First-principles data

Bi2Fr2Pb (space group C2/m, no. 12) was studied in r2SCAN+rVV10, where its states at the Fermi level equals 0.055 per eV per atom.

Br4Cs6Te (space group Cmcm, no. 63) was studied in r2SCAN+rVV10, where its field gradient Vzz (Te) equals -8.76 ×10²¹ V/m² and its field gradient's asymmetry (Te) equals 0.41.

Within r²SCAN, CaO6PtY2 (space group P21/c, no. 14) is found to have a formation energy of -2.78 eV per atom.

Within r²SCAN, K2Cu2HfS4 (space group C2/m) is found to have a nearest neighbours (Cu–S) of 2.30 Å, a nearest neighbours (Hf–S) of 2.58 Å and a nearest neighbours (K–S) of 3.15 Å.

Within r2SCAN+rVV10, CeSe6Tl3U2 (space group C2/m, no. 12) is found to have a volume of 30.4 Å³ per atom.

Within r2SCAN+rVV10, Ba2PtAu3Sb4 (space group P-4m2) is found to have an electrons per atom (filled shells, Sb 5s) of 1.8, a band centre from the Fermi level (filled shells, Sb 5s) of -9.66 eV, an electrons per atom (filled shells, Sb 5p) of 3.8 and a band centre from the Fermi level (filled shells, Sb 5p) of -3.50 eV.

Within r2SCAN+rVV10, Cu2GaMnTe4 (space group I-42m, no. 121) is found to have a resistivity times mean free path along worst axis of 35.8 ×10⁻¹⁶ Ω m² and a spin polarisation of current of 100 %.

Ba2UBe2As4 (space group C2/m) was studied in r²SCAN, where its site moments (U) equals 2.02 μB.

Within r²SCAN, PdAsO4 (space group C2/c) is found to have an energy above hull of 116 meV/atom, a cohesive energy of 3.87 eV/atom and a density of 4.57 g/cm³.

AsPdTi (space group Pnma, no. 62) was studied in r²SCAN, where its quadrupole coupling size (As) equals 43.2 MHz and its highest NQR line (As) equals 22.0 MHz.

Within r²SCAN, AcLa4N5 (space group Immm, no. 71) is found to have a volume of 19.2 Å³ per atom.

Within r2SCAN+rVV10, RbHf2Br9 (space group P2/c) is found to have an electron density of states mass of 3.4 m_e, an effective density of conduction states at 300 K of 1.6e+20 per cm³, a distance to the next conduction band of 0.06 eV, a hole mass of 4.3 m_e, a hole density of states mass of 5.0 m_e and an effective density of valence states at 300 K of 2.8e+20 per cm³.

Al2Fe7 (space group P-3m1, no. 164) was studied in r²SCAN, where its permittivity at 633 nm (ε1) equals -3.7 and its permittivity at 633 nm (ε2) equals 19.

La2Fe4Sb5 (space group Cm) was studied in r²SCAN, where its states at the Fermi level per eV per atom of its element (La 5d) equals 0.35, its states at the Fermi level per eV per atom of its element (La 4f) equals 0.083, its states at the Fermi level per eV per atom of its element (Fe 3d) equals 0.67, its states at the Fermi level per eV per atom of its element (Sb 5s) equals 0.023 and its states at the Fermi level per eV per atom of its element (Sb 5p) equals 0.19.

VPt9Ga2 (space group P4/mmm) was studied in r²SCAN, where its plasma frequency equals 3.69 eV, its rms Fermi velocity equals 3.36 ×10⁵ m/s, its resistivity times mean free path equals 13.2 ×10⁻¹⁶ Ω m², its lowest plasma frequency equals 3.23 eV, its highest plasma frequency equals 3.90 eV and its resistivity times mean free path along best axis equals 11.9 ×10⁻¹⁶ Ω m².

BGaNa2Se4 (space group I-4, no. 82) was studied in HSE, where its calculated least direct gap equals 3.11 eV and its calculated band gap with spin-orbit coupling equals 3.07 eV.

Within r²SCAN, CuPd2Pt7Sb2 (space group Cmmm, no. 65) is found to have a nearest neighbours (Pd–Pt) of 2.69 Å, a nearest neighbours (Pt–Cu) of 2.73 Å, a nearest neighbours (Pt–Pt) of 2.73 Å and a nearest neighbours (Pt–Sb) of 2.73 Å.

Al3Au2Sr2 (space group C2/m, no. 12) was studied in r²SCAN, where its formation energy equals -0.56 eV per atom.

AgCu3Pd2 (space group P4/mmm, no. 123) was studied in r²SCAN (remark: metallic, and in good metals electrons carry most of the heat), where its electronic thermal conductivity by Wiedemann Franz at 300 K (PBEsol) equals 260 W/(m K), its bulk over shear modulus equals 3.56, its longitudinal sound speed equals 4.52 km/s, its transverse sound speed equals 2.04 km/s, its mean sound speed equals 2.30 km/s, its Debye temperature equals 287 K and its minimum lattice thermal conductivity equals 0.84 W/(m K).

Within r²SCAN, Y3Sc2Zn3 (space group Immm) is found to have an interband ε2 (0.5 eV) of 47, an interband ε2 (0.75 eV) of 26, an interband ε2 (1 eV) of 27, an interband ε2 (1.25 eV) of 21, an interband ε2 (1.5 eV) of 17 and an interband ε2 (2 eV) of 16.

NiPdTe2 (space group Immm, no. 71) was studied in HSE, where its sizes of the largest moments within atomic spheres (Ni) equals 0.98 μB.

CuSbSe3 (space group Cmc21, no. 36) was studied in r2SCAN+rVV10 (remark: elastically unstable), where its density equals 5.84 g/cm³.

CeFeSb2 (space group C2/m) was studied in r²SCAN, where its formation energy equals -0.64 eV per atom.

FeAs4 (space group C2/c) was studied in r²SCAN, where its calculated band gap equals 0.50 eV.